BiInSTe2, atomically thin sheet
functional: HSE06@PBE
remark: doubtful
conduction band minimum below the vacuum level: 4.8 eV

PbF2 (lead fluoride), atomically thin sheet
functional: HSE06@PBE
conduction band minimum below the vacuum level: 3.3 eV